First-principles data

Crystal & Symmetry & Method & Remark & Result \\
\hline
Ni2Pd & I41/amd & r2SCAN & - & shear modulus 76 GPa; E 201 GPa \\
Fe4Ni & Fmmm & r2SCAN+rVV10 & 39% if the elements aren't told apart & largest {hkl} Wulff area fraction 23 % \\